MoPt₈ (I4/mmm) by LDA -> density of electronic states g(E) within roughly 0.2 eV on either side of the Fermi level 0.998 states/eV per atom
Nb2WMo (Fm-3m), (110) surface, 9.0 Å film by HSE -> density of electronic states g(E) within roughly 0.2 eV on either side of the Fermi level 0.597 states/eV per atom
Ga5Al2Sb7 (P1), neutral Sb vacancy (site 1 of 4), 28-atom cell, from the pure elements by LDA (remark: doubtful: it includes the strain energy of another functional's geometry) -> formation enthalpy 3.57 eV
marcasite FeS₂ (Pnnm) by HSE -> calculated E_gap 2.57 eV
CuCd₂AlS₄ (I4̄) by GGA-PBEsol -> calculated E_gap 0.95 eV
Co2PtNi3 (Amm2), (010) surface, 6.4 Å film by r²SCAN -> magnetization M 1.13 μB per atom
SbSeCl (P2₁/m), nanosheet, 2 layers by PET-OMat-S+D3(BJ) (machine-learned potential) -> energy of cleavage 0.26 J/m^2
FeCo3 (R-3m), (11-20) surface, 3.7 Å film by HSE (remark: doubtful: it includes the strain energy of another functional's geometry) -> surface energy per unit area 2.16 J/m^2